Computed values

RbZnCO3F (space group P-6m2)
functional: r2SCAN+D3(BJ)
remark: doubtful: it includes the strain energy of another functional's geometry
formation energy: -1.82 eV/atom

CrTi2SiC4 (space group P3m1), on the lattice of WTi2SiC4
functional: MS1
magnetic moment: 0.25 μB/atom